Formula  Case  Theory  Minimum center–ligand bond length r(Nb–Cl) [angstrom]  Maximum Nb–Cl distance (central atom to ligand) [angstrom]  r(Nb-P) [angstrom]  Minimum bond angle θ(Cl–Nb–Cl) [deg]  Largest Cl–Nb–Cl bond angle [deg]  Smallest angle between Nb–Cl and Nb–P bonds at the same Nb atom [deg]
gaseous NbCl5(PH3)  name: pentachloro(phosphine)niobium  ωB97X-D3(BJ)  2.260  2.329  2.650  88  161  77